{"formula": "PbTe3", "sg": "P4/nmm", "xc": "r2SCAN+rVV10", "cell volume per atom [Å^3/atom]": 32.9}
{"formula": "InSb2Te", "sg": "P4/mmm", "xc": "r2SCAN+rVV10", "cell volume per atom [Å^3/atom]": 29.2}
{"formula": "Ca3Ga4Ge2", "sg": "P-62m", "xc": "DFT (r2SCAN)", "cell volume per atom [Å^3/atom]": 21.2}
{"formula": "C12H12ClCuN5O6", "sg": "P-1", "xc": "r2SCAN+rVV10", "cell volume per atom [Å^3/atom]": 9.7}
{"formula": "Na3O6Rh2Tl", "sg": "C2/m", "xc": "DFT (r2SCAN)", "cell volume per atom [Å^3/atom]": 11.7}
{"formula": "C2CsI3N2", "sg": "Pmmn", "xc": "r2SCAN+rVV10", "cell volume per atom [Å^3/atom]": 30.3}
{"formula": "Ba2In4PdRh", "sg": "Amm2", "xc": "DFT (r2SCAN)", "cell volume per atom [Å^3/atom]": 26.7}
{"formula": "PdPtCu2", "sg": "R3m", "xc": "DFT (r2SCAN)", "cell volume per atom [Å^3/atom]": 13.5}